crystal	symmetry	system	functional	¹¹B quadrupolar coupling constant CQ [MHz]	N↑ − N↓ in the atom's Voronoi cell [electrons]
h-BN	No. 194	C_B-V_N, at the measured lattice, charge +1, spin 1/2, about C2v symmetry, nucleus: B with 3 N at 1.42 to 1.44 Å, 4.59 Å from the atom with the most spin	r²SCAN on HSE06 geometries	3.93	0.001